Within PBE, Rb2FBr (P4/mbm) (+1% uniaxial strain along [100], other dimensions held) is found to have an average nearest-neighbour interatomic distance of 2.968 Å, a shortest F–neighbor distance in the first coordination shell of 2.754 Å and a longest F–neighbour distance in the first coordination sphere of 2.754 Å.
Within PBE, TiWCo4 (No. 216) (-3% [110] uniaxial strain, lateral dimensions fixed) is found to have an average nearest-neighbour interatomic distance of 2.421 Å, a shortest Ti–neighbor distance in the first coordination shell of 2.680 Å and a longest Ti–neighbour distance in the first coordination sphere of 2.854 Å.
Within LDA, PbGe (No. 216) (using the SnGe cell parameters) is found to have an average nearest-neighbour interatomic distance of 2.623 Å and a ⟨d⟩ from the Pb site to its 4 NNs of 2.623 Å.
Within PBEsol, BaSrTi2O6 (BST 50/50) (No. 99) (+2% equibiaxial strain in (110), other strain components zero) is found to have an average nearest-neighbour interatomic distance of 2.076 Å, a shortest O–neighbor distance in the first coordination shell of 1.810 Å and a longest O–neighbour distance in the first coordination sphere of 2.132 Å.
MgCuO2 (P-6m2) (+2% biaxial strain in the (0001) plane, other dimensions held) was studied in r2SCAN (remark: doubtful: the k-mesh, or the interpolation on it, may be too coarse), where its average nearest-neighbour interatomic distance equals 2.034 Å, its shortest Cu–neighbor distance in the first coordination shell equals 2.034 Å and its longest Cu–neighbour distance in the first coordination sphere equals 2.064 Å.
Ga4N3P (No. 156) (using the Al4N3P cell parameters) was studied in PBEsol, where its average nearest-neighbour interatomic distance equals 1.958 Å and its average first-shell bond length around the Ga site equals 1.954 Å.
Within PBEsol, AgInTe2 (silver indium ditelluride) (No. 160) (-2.4% equibiaxial strain in (11-20), other strain components zero) is found to have an average nearest-neighbour interatomic distance of 2.813 Å, a shortest Te–neighbor distance in the first coordination shell of 2.742 Å and a longest Te–neighbour distance in the first coordination sphere of 2.944 Å.
Within PBE+D3(BJ), Zr2S3Te (No. 156) (using the Sn2S3Te cell parameters) is found to have an average nearest-neighbour interatomic distance of 2.618 Å and a ⟨d⟩ from the Zr site to its 6 NNs of 2.651 Å.
Within PBEsol, Sn4SSe2Te (Pmm2) (on the lattice of Pb4SSe2Te) is found to have an average nearest-neighbour interatomic distance of 2.908 Å and a ⟨d⟩ from the Sn site to its 6 NNs of 3.080 Å.
Within PBE, LiSi2C4 (Amm2) (on the lattice of LiGe2C4) is found to have an average nearest-neighbour interatomic distance of 1.728 Å and a ⟨d⟩ from the Si site to its 4 NNs of 2.251 Å.
Au4O3S3 (No. 5) (+3% equibiaxial strain in (001), other strain components zero) was studied in LDA, where its average nearest-neighbour interatomic distance equals 2.113 Å, its shortest Au–neighbor distance in the first coordination shell equals 2.003 Å and its longest Au–neighbour distance in the first coordination sphere equals 2.370 Å.
Within PBEsol, Ir2Se3 (iridium sesquiselenide) (No. 60) (+3% equibiaxial strain in (001), other strain components zero) is found to have an average nearest-neighbour interatomic distance of 2.492 Å, a shortest Ir–neighbor distance in the first coordination shell of 2.473 Å and a longest Ir–neighbour distance in the first coordination sphere of 2.564 Å.
NbAl3 (niobium trialuminide) (No. 139) (using the MoAl3 cell parameters) was studied in PBEsol, where its average nearest-neighbour interatomic distance equals 2.670 Å and its ⟨d⟩ from the Nb site to its 12 NNs equals 2.762 Å.
Within PBEsol, Fe5CoNi4 (No. 10) (+1% equibiaxial strain in (001), other strain components zero) is found to have an average nearest-neighbour interatomic distance of 2.474 Å, a shortest Ni–neighbor distance in the first coordination shell of 2.472 Å and a longest Ni–neighbour distance in the first coordination sphere of 2.512 Å.
Within PBE, Mn2FeTe3 (No. 155) (-2.25% equibiaxial strain in (0001), other strain components zero) is found to have an average nearest-neighbour interatomic distance of 2.679 Å, a shortest Fe–neighbor distance in the first coordination shell of 2.626 Å and a longest Fe–neighbour distance in the first coordination sphere of 3.053 Å.
BiTaO4 (bismuth orthotantalate) (No. 36) (+1.5% [100] uniaxial strain, lateral dimensions fixed) was studied in PBE, where its average nearest-neighbour interatomic distance equals 2.041 Å, its shortest O–neighbor distance in the first coordination shell equals 1.896 Å and its longest O–neighbour distance in the first coordination sphere equals 2.417 Å.
Within PBE+D3(BJ), AlBiO3 (No. 148) (using the TiBiO3 cell parameters) is found to have an average nearest-neighbour interatomic distance of 2.019 Å and a ⟨d⟩ from the Al site to its 6 NNs of 1.985 Å.
MgAl2SnO6 (No. 164) (-3% equibiaxial strain in (0001), other strain components zero) was studied in PBE+D3(BJ), where its average nearest-neighbour interatomic distance equals 1.867 Å, its shortest Mg–neighbor distance in the first coordination shell equals 2.060 Å and its longest Mg–neighbour distance in the first coordination sphere equals 2.060 Å.
Within r2SCAN, a 2D sheet of Sb2Se2Te (under an in-plane biaxial strain of +3%) is found to have an average nearest-neighbour interatomic distance of 2.909 Å, a geometric thickness (center to center of the outermost atoms) of 6.937 Å, a shortest Se–neighbor distance in the first coordination shell of 2.841 Å and a longest Se–neighbour distance in the first coordination sphere of 2.841 Å.
A sheet of NbSeSI2 was studied in PBEsol, where its average nearest-neighbour interatomic distance equals 2.533 Å, its geometric thickness (center to center of the outermost atoms) equals 4.352 Å, its length of lattice vector a equals 7.054 Å, its lattice parameter b equals 11.77 Å and its ⟨d⟩ from the I site to its 2 NNs equals 2.937 Å.
Within PBE+D3(BJ), MoSSe (No. 187) (sheared by +6.75% between the [11-20] and [1-100] axes) is found to have an average nearest-neighbour interatomic distance of 2.440 Å, a shortest Se–neighbor distance in the first coordination shell of 2.492 Å and a longest Se–neighbour distance in the first coordination sphere of 2.537 Å.
arsenopyrite iron sulfarsenide (-2.25% equibiaxial strain in (001), other strain components zero) was studied in PBEsol, where its average nearest-neighbour interatomic distance equals 2.183 Å, its shortest As–neighbor distance in the first coordination shell equals 2.293 Å and its longest As–neighbour distance in the first coordination sphere equals 2.360 Å.
Within PBEsol, rhombohedral caesium germanium bromide (No. 160) (sheared by +1.5% between the [0001] and [11-20] axes) is found to have an average nearest-neighbour interatomic distance of 2.867 Å, a shortest Ge–neighbor distance in the first coordination shell of 2.606 Å and a longest Ge–neighbour distance in the first coordination sphere of 2.923 Å.
SiGe5N8 (No. 6) (+2.4% equibiaxial strain in (001), other strain components zero) was studied in PBEsol, where its average nearest-neighbour interatomic distance equals 1.841 Å, its shortest Si–neighbor distance in the first coordination shell equals 1.760 Å and its longest Si–neighbour distance in the first coordination sphere equals 1.824 Å.